Computed values

crystal	symmetry	system	functional	remark	result
Sc4AlN5	R-3m	+2% biaxial strain in the (0001) plane	GGA-PBE	-	energy relative to the unstrained cell 12.47 meV/atom; mean in-plane stress, positive in tension 9.092 GPa
ScGaO$_3$ (scandium gallium oxide)	R32, rhombohedral	+1.2% isotropic strain within the (0001) plane	r²SCAN	-	energy relative to the unstrained cell 3.822 meV/atom; mean in-plane stress, positive in tension 4.731 GPa
SiC7	P-43m	+2.4% biaxial strain in the (001) plane, other dimensions held	GGA-PBEsol	-	energy relative to the unstrained cell 20.10 meV/atom; mean in-plane stress, positive in tension 19.29 GPa
Bi4TeSe3	R-3m	+1% biaxial strain in the (0001) plane	GFN1-xTB (tight binding)	doubtful: it relaxed to a cell whose proportions differ from the given one's by over 8%	energy relative to the unstrained cell 1.803 meV/atom; mean in-plane stress, positive in tension 1.259 GPa
hexagonal Li3P	P63/mmc	-0.5% biaxial strain in the (11-20) plane	GGA-PBE	-	energy relative to the unstrained cell 0.261 meV/atom; mean in-plane stress, positive in tension -0.528 GPa
ZrBeSi (zirconium beryllium silicide)	P6$_3$/mmc, hexagonal	-2% isotropic strain within the (11$\bar{2}$0) plane	PET-MAD-S 1.6 (machine-learned potential)	-	energy relative to the unstrained cell 10.72 meV/atom; mean in-plane stress, positive in tension -6.181 GPa
AlB2-type YB$_2$	P6/mmm, hexagonal	-2% isotropic strain within the (0001) plane	PET-MAD-S 1.6 (machine-learned potential)	-	energy relative to the unstrained cell 10.59 meV/atom; mean in-plane stress, positive in tension -7.073 GPa
ordered Cd$_{0.5}$Zn$_{0.5}$O	R3m, rhombohedral	+2% isotropic strain within the (0001) plane	GGA-PBEsol	-	energy relative to the unstrained cell 5.154 meV/atom; mean in-plane stress, positive in tension 3.108 GPa
Sn$_2$PtS$_5$Se	Cm, monoclinic	+2% isotropic strain within the (100) plane	SevenNet-0+D3(BJ) (machine-learned potential)	-	energy relative to the unstrained cell 3.500 meV/atom; mean in-plane stress, positive in tension 1.255 GPa
Al8P2As3Sb3	P3m1	-1.2% uniaxial strain along [0001]	GGA-PBE	-	energy relative to the unstrained cell 1.397 meV/atom; uniaxial stress, positive in tension -1.448 GPa
intermetallic Fe$_5$Co$_3$Ni$_2$	Cmmm, orthorhombic	+2% isotropic strain within the (001) plane	SevenNet-l3i5 (machine-learned potential)	-	energy relative to the unstrained cell 4.641 meV/atom; mean in-plane stress, positive in tension 2.953 GPa
W3MoS4Se4	Cm	+1.5% shear strain between [001] and [010]	GFN1-xTB (tight binding)	-	energy relative to the unstrained cell 0.946 meV/atom; shear stress 1.125 GPa
ordered Cs$_{0.5}$Rb$_{0.5}$I$_4$	Pc, monoclinic	+2% equibiaxial strain in (001), other strain components zero	GGA-PBE	-	energy relative to the unstrained cell 1.051 meV/atom; mean in-plane stress, positive in tension 0.161 GPa
Nb	Im-3m	-0.75% biaxial strain in the (001) plane	PET-OMAD-S (machine-learned potential)	-	energy relative to the unstrained cell 1.001 meV/atom; mean in-plane stress, positive in tension -1.245 GPa
CdSb	Pbca	+1% biaxial strain in the (001) plane	GGA-PBE	-	energy relative to the unstrained cell 1.296 meV/atom; mean in-plane stress, positive in tension 0.680 GPa
diamond (C)	-	-0.75% isotropic strain within the (111) plane	non-SCC DFTB (tight binding)	-	energy relative to the unstrained cell 2.787 meV/atom; mean in-plane stress, positive in tension -10.68 GPa
rock-salt ZnO	-	+1% equibiaxial strain in (001), other strain components zero	GGA-PBE	-	energy relative to the unstrained cell 2.300 meV/atom; mean in-plane stress, positive in tension 3.537 GPa
SiO2	P6222	+2.4% biaxial strain in the (0001) plane	Tersoff (force field)	-	energy relative to the unstrained cell 5.364 meV/atom; mean in-plane stress, positive in tension 2.522 GPa
ordered Bi$_2$Se$_{1.5}$Te$_{1.5}$	Pm, monoclinic	+1.5% equibiaxial strain in (001), other strain components zero	GFN1-xTB (tight binding)	-	energy relative to the unstrained cell 4.882 meV/atom; mean in-plane stress, positive in tension 1.800 GPa
NaNbO$_3$ (sodium niobium oxide)	R3m, rhombohedral	+0.8% isotropic strain within the (0001) plane	r²SCAN	-	energy relative to the unstrained cell 1.242 meV/atom; mean in-plane stress, positive in tension 2.197 GPa
α-Na$_2$MoO$_4$	-	uniaxial strain ε = -1% along [001]	r²SCAN	-	energy relative to the unstrained cell 0.420 meV/atom; uniaxial stress, positive in tension -1.024 GPa
ordered Sn$_{0.25}$Ge$_{0.75}$O$_2$	Pmmm, orthorhombic	-3% isotropic strain within the (001) plane	rigid-ion Morse (force field)	-	energy relative to the unstrained cell 40.15 meV/atom; mean in-plane stress, positive in tension -22.68 GPa
β-Cu$_2$HgI$_4$	-	uniaxial [110] strain of +2.4%, laterally clamped	PET-MAD-S 1.6+D3(BJ) (machine-learned potential)	-	energy relative to the unstrained cell 2.686 meV/atom; uniaxial stress, positive in tension 1.068 GPa
Cu15Al4	P4/mmm	-3% biaxial strain in the (001) plane	EAM (force field)	-	energy relative to the unstrained cell 9.911 meV/atom; mean in-plane stress, positive in tension -4.732 GPa
Bi$_3$SbTe$_6$	Pm, monoclinic	+4.5% equibiaxial strain in (001), other strain components zero	GFN1-xTB (tight binding)	-	energy relative to the unstrained cell 32.87 meV/atom; mean in-plane stress, positive in tension 3.393 GPa
ordered Sc$_{0.5}$In$_{0.5}$N	R$\bar{3}$m, rhombohedral	uniaxial strain ε = -1.5% along [0001]	GGA-PBEsol	-	energy relative to the unstrained cell 2.667 meV/atom; uniaxial stress, positive in tension -4.722 GPa
WGeSi	I4mm, tetragonal	uniaxial strain ε = -3.6% along [110]	PET-OMat-S (machine-learned potential)	-	energy relative to the unstrained cell 24.76 meV/atom; uniaxial stress, positive in tension -15.64 GPa
alpha-LiAlO2	R-3m	+2% biaxial strain in the (0001) plane, other dimensions held	GGA-PBE	-	energy relative to the unstrained cell 8.941 meV/atom; mean in-plane stress, positive in tension 8.812 GPa
Ge$_2$Sb$_2$S$_5$	Cm, monoclinic	+2% equibiaxial strain in (001), other strain components zero	r²SCAN	-	energy relative to the unstrained cell 5.307 meV/atom; mean in-plane stress, positive in tension 1.188 GPa
HgZnS2	R3m	+3% biaxial strain in the (0001) plane	GGA-PBE	-	energy relative to the unstrained cell 12.05 meV/atom; mean in-plane stress, positive in tension 2.770 GPa
cubic SrTiO$_3$	Pm$\bar{3}$m, cubic	+0.75% isotropic strain within the (111) plane	GGA-PBEsol	-	energy relative to the unstrained cell 1.391 meV/atom; mean in-plane stress, positive in tension 2.752 GPa
Y2O3	P-421c	+2.4% biaxial strain in the (110) plane	GGA-PBEsol	-	energy relative to the unstrained cell 7.326 meV/atom; mean in-plane stress, positive in tension 2.970 GPa